First-principles data

| Formula | Case | Functional | Hirshfeld atomic charge of Mg [e] | Hirshfeld charge on the NH2 ligand [e] | Hirshfeld charge of the NHtBu ligand [e] |
|---|---|---|---|---|---|
| gaseous Mg(NH2)(NHtBu) | name: amido(tert-butylamido)magnesium | ωB97X-D3(BJ) | 0.65 | -0.36 | -0.29 |